First-principles data

When Nb on Al's site in YAG (Y3Al5O12) (Ia-3d) (on the 16a site with 6 O neighbours at a mean 1.92 Å) is calculated with DFT (r2SCAN) (remark: the spin is unsure), the m_loc(Nb), q = 0, PAW-sphere projection is 1.47 μB, the m_loc(Nb), q = -1, PAW-sphere projection is 1.86 μB and the m_loc(Nb), q = -2, PAW-sphere projection is 1.53 μB.